DFT results

- ScVSi2 (Pmc21), +4.5% uniaxial strain along [001], other dimensions held: PET-MAD-S 1.6 (machine-learned potential) strain energy 17.00 meV atom⁻¹, σ_uniaxial (tensile > 0) 7.944 GPa
- ordered Hf0.5Zr0.5TaSi2 (Pmm2), +2% biaxial strain in the (001) plane: r2SCAN (remark: doubtful) strain energy 8.868 meV atom⁻¹
- Cu3Al5 (Pmm2), -1.5% uniaxial strain along [001]: PBE (remark: doubtful) strain energy 0.521 meV atom⁻¹
- Li6ZnO4 (P42/nmc), +0.5% biaxial strain in the (001) plane: rigid-ion Morse (force field) strain energy 0.173 meV atom⁻¹, ⟨σ∥⟩ (tension positive) 0.667 GPa
- LaIrSi3 (I4mm), -0.75% biaxial strain in the (110) plane: MACE-MPA-0 (machine-learned potential) strain energy 1.503 meV atom⁻¹, ⟨σ∥⟩ (tension positive) -1.755 GPa
- ordered In0.5Ga0.5Se0.75Te0.25 (Cm), +2% biaxial strain in the (100) plane: PBE+D3(BJ) strain energy 5.586 meV atom⁻¹, ⟨σ∥⟩ (tension positive) 1.534 GPa
- silver niobium oxide (AgNbO3) (P4/mbm), +2% biaxial strain in the (001) plane, other dimensions held: PBEsol strain energy 10.68 meV atom⁻¹, ⟨σ∥⟩ (tension positive) 7.376 GPa
- ordered Ge0.25Si0.75O2 (Immm), +1.5% biaxial strain in the (001) plane: PET-MAD-S 1.6 (machine-learned potential) strain energy 9.034 meV atom⁻¹, ⟨σ∥⟩ (tension positive) 11.39 GPa
- 2H-germanium, -1.6% biaxial strain in the (10-10) plane: GFN1-xTB (tight binding) strain energy 5.019 meV atom⁻¹, ⟨σ∥⟩ (tension positive) -2.094 GPa
- ordered W0.25Mo0.75 (Cmmm), -4.5% uniaxial strain along [010], other dimensions held: r2SCAN (remark: doubtful) strain energy 47.40 meV atom⁻¹
- B19′ NiTi, -1.5% biaxial strain in the (010) plane: MEAM (force field) (remark: doubtful: it relaxed to a cell whose proportions differ from the given one's by over 8%) strain energy 3.040 meV atom⁻¹, ⟨σ∥⟩ (tension positive) -2.339 GPa
- ordered Sn0.5Ge1.5SiN4 (Pm), -1% uniaxial strain along [100]: PBEsol strain energy 0.721 meV atom⁻¹, σ_uniaxial (tensile > 0) -1.742 GPa
- ScBi2SbTe6 (R3m), +1.2% biaxial strain in the (0001) plane: PET-MAD-S 1.6+D3(BJ) (machine-learned potential) strain energy 1.863 meV atom⁻¹, ⟨σ∥⟩ (tension positive) 0.741 GPa
- As4P3I3, sheet, +1% biaxial strain in its plane: PBE strain energy 0.709 meV atom⁻¹, average in-plane stress (tensile positive) 0.358 N/m
- ordered Mg0.25Zn0.75O (P3m1), +0.5% biaxial strain in the (0001) plane: rigid-ion Morse (force field) strain energy 0.295 meV atom⁻¹, ⟨σ∥⟩ (tension positive) 0.805 GPa
- γ-TiCu (P4/nmm), +0.75% uniaxial strain along [110]: EAM (force field) strain energy 0.239 meV atom⁻¹, σ_uniaxial (tensile > 0) 0.771 GPa